Simulation summary

Compound  System  Theory  Remark  Initial-state contribution to the defect-induced Zn 2p binding-energy shift of an atom 2.6 Å from the defect's center [eV]  Initial-state contribution to the defect-induced O 1s binding-energy shift of an atom 2.7 Å from the defect's center [eV]  Initial-state contribution to the defect-induced O 1s binding-energy shift of an atom 2.8 Å from the defect's center [eV]  Initial-state contribution to the defect-induced Ga 2p binding-energy shift of an atom 3.1 Å from the defect's center [eV]  Defect-induced chemical shift of the oxygen 1s binding energy (initial state, one atom, lower-valued of 2 environments at 3.4 Å from the defect centre) [eV]  Initial-state ΔBE(O 1s) due to the defect (single atom, higher ΔBE of 2 site types 3.4 Å from defect center) [eV]
model 2 of the amorphous SiO2/amorphous InGaZnO4 heterostructure  C on O's site with added F (charge +5; 4.4 Å into the amorphous InGaZnO4 from the interface; nearest its centre are O at 1.6 Å, C at 1.8 Å and F at 1.8 Å) in a stack  PBEsol on HSE06 geometries  atoms' shifts narrowly missed their lab check; one small model of the interface; includes a wider rearrangement of the stack; an unsure alignment; atoms move off their sites  1.17  1.40  1.42  0.97  0.12  0.62